cinnabar-phase HgSe (space group P3121) / SevenNet-l3i5 (machine-learned potential) / formation energy: -0.06 eV/atom [lab value: HgSe (cubic, F-43m): formation enthalpy -0.306 eV/atom]
ZrPtSi₂ (space group Pmma), on the lattice of TiPtSi2 / r2SCAN / density of states within about 0.2 eV of the Fermi level: 0.501 states/eV per atom
TaNbCN (space group R-3m), R-3m order with 38% unlike pairs / PET-MAD-S 1.6 (machine-learned potential) / formation energy: -0.98 eV/atom
ordered Ba₀.₅Ca₀.₅HfO₃ (space group P4/mmm), at 3 GPa / LAK / electron effective mass: 0.50 m_e